Simulation summary

r2SCAN+rVV10 predicts that magnesium and titanium co-doped GaN, hexagonal BN-like polymorph with planarity enforced, 8.33% and 8.33% of cation sites respectively (pinned to the wurtzite polymorph's (0001) surface mesh, biaxial in-plane strain of 0%, cation disorder from a single Ga40Mg4Ti4N48 SQS) (remark: not checked against measurements) has a unit-cell parameter a of 3.204 Å and a lattice constant c of 4.904 Å.

HSE06 ΔSCF on r2SCAN geometries gives a Zn atom (neighbours O at 2.00, 2.00, 2.04 and 2.18 Å; H at 1.88 Å; nearest metal In at 3.14 Å; 1.88 Å from the defect) at two interstitial H from a split H2 (charge 0; as one H on metal and a hydroxyl; the metals nearest to either H are Zn at 1.9 Å, In at 1.9 Å, Ga at 2.4 Å, In at 2.5 Å and Zn at 3.2 Å) in InGaZnO4 in a low-density amorphous state at 4.75 g/cm³ (remark: not checked against measurements; a learned potential made the glass) a Zn 2p BE shift vs. mean Zn BE of the defect-free film of 0.53 eV.

DFT-r2SCAN predicts that a Zr atom occupying a Ga lattice site adjacent to interstitial O in beta-Ga2O3 (most stable configuration of each charge state) (remark: not checked against measurements) has a lowest diagonal component of the elastic dipole tensor in its principal axes, for charge state +1 and a Fermi level at the valence band edge (positive if it swells the crystal) of 14.1 eV, an intermediate principal value of the force dipole tensor (elastic dipole, positive for dilation of the crystal) in the +1 charge state, E_F at the valence band top of 18.1 eV and a largest principal elastic dipole component, q = +1, Fermi level referenced to and set at the VBM (positive sign for lattice dilation) of 20.5 eV.

PBEsol on HSE06 geometries gives the model's 57 O atoms bonded to three Al in the amorphous Al2O3 in a stack of amorphous Al2O3 with an orthorhombic HfO2(100) overlayer (remark: atoms' shifts narrowly missed their lab check; one small model of the interface) a mean initial-state O 1s binding energy shift relative to the average in the amorphous Al2O3 interior of 0.07 eV, a lowest initial-state shift ΔE_B of the O 1s level relative to its mean in the interior of the amorphous Al2O3 of -0.73 eV and a highest initial-state O 1s binding energy shift with respect to the average inside the a-Al2O3 of 1.01 eV.

transition-state theory on PBE0-D3(BJ) on r2SCAN+rVV10 geometries predicts that one NO molecule in non-crystalline As2Se3 (remark: not checked against measurements; a learned potential made the glass; the search can miss sites where the gas takes an electron or reacts; uncertain by an order of magnitude or more; a real film may be far more permeable; in some cells a lower path may be missing, or what the saddle joins is unconfirmed, or the gas is partly an ion, which semilocal DFT favours, or the gas only turns or shifts at the saddle, or the barrier is only a lower bound for its path) has a lg P at 25 °C (permeability P in mol/(m·s·Pa), dilute permeant, median over 5 cells) of -26.7, a lg P at 200 °C (permeability P in mol/(m·s·Pa), dilute permeant, median over 5 cells) of -22.6 and a lg P at 400 °C (permeability P in mol/(m·s·Pa), dilute permeant, median over 5 cells) of -20.5.

DFT-HSE06 predicts that a Zr atom (bonded to 5 O at 1.99 to 2.11 Å; 2.2 Å from the defect's centre; 1.0 Å into the amorphous ZrO2 from the interface) at an O vacancy (charge +1; spin moment 1 μB; 0.1 Å into the amorphous Al2O3 from the interface) in a stack of amorphous ZrO2 on amorphous Al2O3 (remark: one small model of the interface; atoms move off their sites; the defect has rebonded away from its first site) has a zirconium partial atomic charge (IAO scheme, ground state) of 1.61 e.

PBEsol (partly with r2SCAN force constants) + T-matrix and Boltzmann transport gives interstitial Zn in beta-Si3N4 (space group P63/m) (neutral, averaged over directions) (remark: the same calculation in r2SCAN missed its lab check; this method makes the pure crystal's conductivity far too high; rough, as an atom is too loosely held to be harmonic) a phononic thermal conductivity at 300 K with 1 × 10¹⁷ defects per cubic centimeter of 163 W/(m K), a κ_ph (T = 300 K, n_def = 1 × 10¹⁸ cm⁻³) of 161 W/(m K), a κ_ph (T = 300 K, n_def = 1 × 10¹⁹ cm⁻³) of 148 W/(m K), a lattice thermal conductivity at 300 K for a defect concentration of 1 × 10²⁰ cm⁻³ of 95.0 W/(m K) and a lattice thermal conductivity κ_L (300 K, 1e21 defects/cm³) of 35.5 W/(m K).

DFT-HSE06 gives an Au atom occupying a Si lattice site in 4H-CSi (4H polytype, charge +1, spin 1, on the hexagonal site of Si, about Cs symmetry, nucleus: Si with 4 C at 1.86 to 1.88 Å, 1.86 Å from the atom with the most spin, mean of 2 alike) (remark: the ground state is unsure; the isotropic part lacks core polarization) a ²⁹Si principal hyperfine coupling constant (smallest in magnitude) of 7.79 MHz, a ²⁹Si hyperfine parameter A_2 (principal values ordered by magnitude) of 8.34 MHz and a largest-magnitude principal value of the ²⁹Si hyperfine tensor of 8.45 MHz.